When Sc6SeSi2Te3 [C2] is calculated with WC (remark: doubtful: it includes the strain energy of another functional's geometry), the ΔE_mix vs. Immm Sc3SiSe2 and Immm Sc3SiTe2 is 11.75 meV/atom.